Calculated properties

gaseous Ti(SH), name: (sulfanyl)titanium; binary-encounter-Bethe (BEB) theory on Hartree-Fock orbitals with an ωB97M-V threshold (remark: not checked against measurements; its ionization threshold is unsure); total ionization cross section at an incident electron energy of 8 eV 0.512 Å²; total ionization cross section at an incident electron energy of 10 eV 1.37 Å²; total ionization cross section at an incident electron energy of 12 eV 2.60 Å²; total ionization cross section at an incident electron energy of 15 eV 4.31 Å²
gaseous Ta(NtBu)(NEtMe), name: (tert-butylimido)(ethylmethylamido)tantalum; binary-encounter-Bethe (BEB) theory on G0W0 levels//ωB97X-D3(BJ) (remark: not checked against measurements); total ionization cross section at an incident electron energy of 8 eV 1.06 Å²; total ionization cross section at an incident electron energy of 10 eV 2.42 Å²; total ionization cross section at an incident electron energy of 12 eV 4.05 Å²; total ionization cross section at an incident electron energy of 15 eV 7.59 Å²; total ionization cross section at an incident electron energy of 20 eV 14.6 Å²; total ionization cross section at an incident electron energy of 30 eV 24.2 Å²